Computed values

Compound & Functional & Remark & Energy of Re in the substitutional position above its ground-state configuration there [eV] & Energy of the Re_Ir–V_Ir pair relative to the most stable Re state there [eV] & Energy of interstitial or interstitialcy Re above the most favourable Re configuration there [eV] \\
\hline
diffusion of Re along the fcc Ir Σ5 (210)[001] symmetric tilt GB & RPBE & the same calculation in r2SCAN missed its lab check & 0.00 & 1.10 & 1.70 \\